GeBi2Te4, neutral Ge vacancy in a sheet, under +1% of biaxial strain in its plane, 28-atom cell
functional: PW91
work function: 5.3 eV

CoCuAl [F-43m], (110) surface, 5.8 Å film
functional: LDA
work function: 4.9 eV

CuAuTi₂ [P4mm], (110) surface, thickness t = 6.8 Å
functional: PBEsol
work function: 4.5 eV

TaNb2C3 [I4/mmm], (001) surface, 13.4 Å film
functional: LDA
work function: 4.0 eV

InSc₂N₃ [P3̄m1], (101̄0) surface, thickness t = 5.6 Å
functional: PBE
work function: 2.9 eV

NiZr₂ [I4/mcm], (101) surface, thickness t = 4.0 Å
functional: r2SCAN
work function: 3.6 eV

B2 OsHf, (110) surface, thickness t = 4.6 Å
functional: PBE
work function: 4.3 eV

Al₄CuRh [I422], (100) surface, thickness t = 12.0 Å
functional: revPBE
work function: 4.2 eV

lithium tantalate [Cmcm], (010) surface, thickness t = 11.3 Å
functional: PBEsol
work function: 5.4 eV

NbTaC₂ [P6̄m2], (112̄0) surface, thickness t = 6.1 Å
functional: PBE
work function: 3.3 eV

Ir₂TaZrSi₂ [Pmn2₁], (100) surface, thickness t = 3.9 Å
functional: PBE
work function: 4.1 eV

Mo₆Ti [C2/m], (110) surface, thickness t = 8.6 Å
functional: PBE
work function: 4.2 eV

AgAl3, (010) film, about 12 Å thick ({110} on the underlying cubic axes), with Co for the outermost Ag
functional: r²SCAN+rVV10
work function: 4.4 eV

NbVO₄ [I4̄m2], (100) surface, thickness t = 5.8 Å
functional: PBE
work function: 4.0 eV

TiZrSi₂ [Pmn2₁], (100) surface, thickness t = 7.4 Å
functional: LDA
work function: 4.0 eV

beta-H₂CoO₂, 2D sheet, 2-layer stack
functional: rev-vdW-DF2
work function: 2.2 eV

β-strontium disilicide, (100) surface, thickness t = 4.4 Å
functional: optB88-vdW
work function: 3.1 eV

Cr₂Nb₂CN [P4mm], (110) surface, thickness t = 8.6 Å
functional: PBE
remark: doubtful
work function: 4.0 eV

GaRu₂P [P2₁], (100) surface, thickness t = 9.5 Å
functional: PBE
work function: 4.5 eV

Ni₄LuP₂ [P4₂/mnm], (001) surface, thickness t = 8.9 Å
functional: r2SCAN
work function: 4.3 eV

CuIr [R3̄m], (112̄0) surface, thickness t = 5.3 Å
functional: PBEsol
work function: 5.1 eV

aluminum diboride, (112̄0)-oriented film, ~8 Å thick, outermost Al replaced by Mn
functional: PBEsol
work function: 5.6 eV

HfCoNiSi2 [C2/m], (010) surface, 3.7 Å film
functional: PBEsol
work function: 4.7 eV

ZrSSe, antimony on the sulfur site (Sb(S)) in a sheet, site fraction 1/12
functional: SCAN
remark: doubtful
work function: 6.0 eV

PbGe [F-43m], (110) surface, 13.6 Å film
functional: LDA
work function: 4.4 eV

CoFe, (110)-oriented film, ~10 Å thick, outermost Co replaced by Mn
functional: r2SCAN
work function: 4.5 eV

MoWGe₂Si₂ [C2/m], (100) surface, thickness t = 8.0 Å
functional: WC
work function: 4.5 eV

GeSb₂Se₂Te₂ [R3m], 2D sheet, 2-layer stack
functional: optB88-vdW
remark: doubtful
work function: 4.9 eV

AuCuSn2 [P-3m1], (11-20) surface, 6.5 Å film
functional: PBEsol
work function: 4.4 eV

tetragonal diplatinum silicide, (101) surface, thickness t = 9.8 Å
functional: PBE
work function: 5.1 eV
expt.: Pt2Si (I4/mmm): work function 5.6 eV (approximate mid-value of reported values)

Al [Fm-3m], (001) surface, 4.0 Å film
functional: SCAN
work function: 4.4 eV
expt.: work function 4.41 eV (fcc, (001) face)

NiCoSi [Pnma], (010) surface, thickness t = 3.6 Å
functional: PBE
work function: 4.5 eV